First-principles data

hexagonal U$_2$Ni$_3$Al in P6$_3$/mmc (+2.4% [11$\bar{2}$0] uniaxial strain) was studied in GGA-PBEsol, where its average Poisson strain equals -0.728 %.
monoclinic Pd$_4$Cu$_3$Sn$_2$ in C2/m ((100) biaxial strain, ε = -2%) was studied in r²SCAN, where its a-axis length equals 8.478 angstrom, its b equals 3.995 angstrom, its lattice parameter c equals 8.034 angstrom, its density equals 10.72 g/cc, its mean NN distance equals 2.626 angstrom and its shortest Sn–neighbor distance in the first coordination shell equals 2.621 angstrom.